Calculated properties

- Zr4CN3 [No. 221]: DFT (PBEsol) volume 12.0 Å³/atom
- In2TeSe [No. 12]: r2SCAN+D3(BJ) hole mass (harmonic mean over directions) 0.301 m_e
- InSbGaAl2As5 [Cm]: PW91 calculated band gap 0.31 eV
- Pt2SSe2Te [Pm]: DFT (LDA) density of states within about 0.4 eV of the Fermi level 0.307 states/eV per atom
- TiBi2AlO6 [No. 148]: DFT (PBEsol) formation energy -2.11 eV/atom
- t-ZrO2, N at the O position (N_O), site fraction 1/16: DFT (PBEsol) substitution energy 5.54 eV
- GeSi13 [No. 160], neutral Si vacancy (V_Si) (site 9 of 13), 42-atom simulation cell: DFT (PBE) (remark: doubtful) net spin moment of the cell 0.117 μB, largest spin moment on one atom 0.013 μB
- YNiSb [No. 216]: r2SCAN+rVV10 shear modulus (Hill average) 63.37 GPa, Young's modulus (Hill average) 157.3 GPa, elastic constant C11 212.1 GPa, elastic constant C12 45.92 GPa, elastic constant C44 52.80 GPa, Poisson's ratio (Hill average) 0.241
- Ca3SSe2 [P-6m2], (11-20) surface, 8.2 Å film: PET-OMat-S (machine-learned potential) surface energy 0.67 J/m2
- CuZnS2 [No. 156], Ag at the Cu position (Ag_Cu), +2% biaxial strain in the (0001) plane, 1/9 doping: DFT (PBE) density of states within about 0.4 eV of the Fermi level 0.498 states/eV per atom
- Ge5Si3C2 [No. 160]: DFT (PBEsol) lattice constant a 3.622 Å, lattice constant c 45.56 Å, density 4.537 g/cm³, mean distance to the nearest neighbour 2.156 Å, shortest distance between two atoms 1.979 Å
- Sn3S2Se4 [No. 146], 2D form, 2-layer-thick film: DFT (LDA) (remark: doubtful) electron affinity 5.69 eV
- FeCo2Ni2 [No. 12], (100) surface, d_slab = 10.6 Å: DFT (PBE) density of states within about 0.2 eV of the Fermi level 1.146 states/eV per atom, spin polarisation near the Fermi level -73.97 %, largest spin moment on one atom 2.752 μB
- SbAs2P [No. 6]: SCAN density of states within about 0.4 eV of the Fermi level 0.185 states/eV per atom
- W4Ni3 [Fmm2], Mn substituting for W (site 4 of 4), 6.25% Mn: vdW-DF-cx density of states within about 0.4 eV of the Fermi level 0.868 states/eV per atom, spin polarisation near the Fermi level 2.66 %, net spin moment of the cell 2.212 μB, largest spin moment on one atom 2.262 μB
- Pb3Se2Te [C2/c], (010) surface, 13.2 Å film: DFT (PBEsol) electron affinity 4.14 eV
- Ga2Al2SiO8 [No. 12]: DFT (PBEsol) lattice constant a 12.14 Å, lattice constant b 2.915 Å, lattice constant c 9.182 Å, density 4.395 g/cm³, mean distance to the nearest neighbour 1.778 Å, β of the conventional cell 125.6 °
- Sn2Ge2Te5Se3, 2D form: DFT (r2SCAN) calculated band gap 0.00 eV
- Hf4CN3 [Pm-3m]: DFT (LDA) volume 11.3 Å³/atom
- LiAl5O8 [No. 53], neutral Al vacancy (V_Al) (site 3 of 3), 28-atom supercell, referenced to the pure elements: DFT (r2SCAN) (remark: doubtful: it includes the strain energy of another functional's geometry) formation energy 12.99 eV
- CuCdSn2O6 [No. 146]: DFT (PBEsol) net magnetic moment 0.10 μB/atom
- Si3C2Sn [No. 156], (11-20) surface, d_slab = 7.0 Å: DFT (PBEsol) work function 4.38 eV
- BiSbSe2Te [No. 160], 2D form, 1-layer: DFT (PBEsol) ionization energy 5.45 eV
- 1T-TaS2 [No. 164]: PBE+D3(BJ) density of states within about 0.4 eV of the Fermi level 0.437 states/eV per atom